Calculated properties

- ThSbTe in P4/nmm: SevenNet-0 (machine-learned potential) lowest optical phonon at the zone centre (negative if imaginary) 40.76 cm⁻¹
- ordered In<sub>0.25</sub>Ga<sub>0.75</sub>Te<sub>0.5</sub>Se<sub>0.5</sub> in P3m1: PBE+D3(BJ) bulk modulus 28 GPa
- Ga<sub>6</sub>P<sub>3</sub>As<sub>2</sub>Sb in P3m1: GFN1-xTB (tight binding) volume 24.0 Å³ per atom
- TiSSe in P-6m2, P-6m2 order with 50% unlike pairs: PBE+D3(BJ) (remark: doubtful) density of states within about 0.4 eV of the Fermi level 0.391 states/eV per atom
- sibirskite (CaHBO<sub>3</sub>), +1% biaxial strain in the (001) plane: HSE06@PBE calculated smallest direct gap 6.630 eV
- Al<sub>2</sub>NP in P3m1: RPBE calculated band gap 0.00 eV
- NbMoS3Se in P3m1, +2.4% biaxial strain in the (10-10) plane, other dimensions held: rev-vdW-DF2 calculated band gap 0.00 eV
- sodium tantalum osmium oxide (Na<sub>2</sub>TaOsO<sub>6</sub>) in R-3: CHGNet 0.3.0 (machine-learned potential) volume 11.9 Å³ per atom
- Re2Se3S, sheet, +1.5% biaxial strain in its plane: PBE (remark: doubtful) ionization potential 5.35 eV
- cesium yttrium bromide (Cs<sub>3</sub>YBr<sub>6</sub>) in Fm-3m, at 1.5 GPa: rSCAN calculated band gap 4.76 eV
- lanthanum indium scandium oxide (LaInSc<sub>2</sub>O<sub>6</sub>) in R3: PBEsol volume 14.1 Å³ per atom
- PbCdSSe in P3m1: r2SCAN lattice constant a 4.064 Å, lattice constant c 6.997 Å, density 7.145 g/cm³, mean distance to the nearest neighbour 2.855 Å, shortest distance from S to its first shell of neighbours 2.751 Å, longest distance from S to its first shell of neighbours 3.057 Å
- FePd (iron palladium) in Pm-3m: PBE (remark: not the ground state) lattice constant a 3.049 Å, density 9.507 g/cm³, mean distance to the nearest neighbour 2.640 Å
- potassium yttrium zirconium oxide (KYZr<sub>2</sub>O<sub>6</sub>) in P4/mmm: TPSS calculated band gap 2.85 eV
- intermetallic Zr<sub>3</sub>Hg in Pm-3n: r2SCAN density of states within about 0.2 eV of the Fermi level 0.656 states/eV per atom
- CoNi<sub>3</sub>Ge<sub>2</sub>Si<sub>2</sub> in Pmm2, -2.4% uniaxial strain along [010]: r2SCAN longest distance from Ni to its first shell of neighbours 2.709 Å, mean transverse strain 1.286 %
- tetragonal K2ZnHgBr6 in P4/mmm, #123, at 4.5 GPa: PBE density of states within about 0.2 eV of the Fermi level 0.045 states/eV per atom
- B<sub>4</sub>NP<sub>3</sub> in R3m: PBE lowest optical phonon at the zone centre (negative if imaginary) 173.5 cm⁻¹
- FeMnSSe in R3m, +2.4% biaxial strain in the (10-10) plane: PBEsol lattice constant a 3.447 Å, lattice constant c 16.82 Å, density 6.247 g/cm³, mean distance to the nearest neighbour 2.336 Å, shortest distance from Mn to its first shell of neighbours 2.409 Å, longest distance from Mn to its first shell of neighbours 2.621 Å
- MgI<sub>2</sub> (magnesium iodide), ultrathin sheet: HSE06 electron affinity 2.54 eV
- CuGaSe<sub>2</sub> (copper gallium diselenide) in P4/mmm: PBE+D3(BJ) (remark: doubtful: it includes the strain energy of another functional's geometry) energy of formation -0.25 eV per atom [experiment: CuGaSe2 (I-42d): formation enthalpy -316.6 kJ/mol]
- HfTi2O6 in I4/mmm, on the lattice of HfZr2O6: PBE calculated band gap 1.10 eV
- zirconium molybdenum nitride (ZrMoN<sub>2</sub>) in P-6m2, +1% biaxial strain in the (0001) plane: PBEsol lattice constant a 3.008 Å, lattice constant c 5.521 Å, density 8.257 g/cm³, mean distance to the nearest neighbour 2.187 Å, shortest distance from Zr to its first shell of neighbours 2.287 Å, longest distance from Zr to its first shell of neighbours 2.287 Å
- ordered Sr<sub>0.5</sub>Ba<sub>0.5</sub>RuO<sub>3</sub> in Fm-3m, at 2 GPa: PBEsol net moment 0.30 μB per atom
- W3MoS3Se5 in Cm, -1.6% biaxial strain in the (100) plane: PET-OMAD-S+D3(BJ) (machine-learned potential) energy relative to the unstrained cell 8.185 meV/atom, mean in-plane stress, positive in tension -4.651 GPa
- Y2NF2Br in P-6m2: HSE06@PBE calculated smallest direct gap 4.076 eV
- ordered Hf<sub>0.5</sub>Zr<sub>0.5</sub>O<sub>2</sub> in Pmmn: PBEsol energy of formation -3.53 eV per atom
- ordered LiTa<sub>0.5</sub>Nb<sub>0.5</sub>O<sub>3</sub> in R-3, +0.8% uniaxial strain along [0001]: HSE06@PBE calculated smallest direct gap 5.020 eV
- L12 Ni<sub>3</sub>Pt: r2SCAN (remark: doubtful) mean Fermi velocity 2.765 10⁵ m/s
- ordered Zn<sub>0.25</sub>Cd<sub>0.75</sub>Te in P-43m: PBEsol+D3(BJ) Poisson's ratio (Hill average) 0.353, longitudinal speed of sound in a polycrystal 3.401 km/s, transverse speed of sound in a polycrystal 1.620 km/s, elastic Debye temperature 172.6 K
- ordered In<sub>1.5</sub>Al<sub>0.5</sub>NAs in C2: PBEsol volume 19.3 Å³ per atom
- In<sub>3</sub>PAs<sub>2</sub> in P3m1, +3% biaxial strain in the (0001) plane: RPBE energy relative to the unstrained cell 16.10 meV/atom, mean in-plane stress, positive in tension 2.734 GPa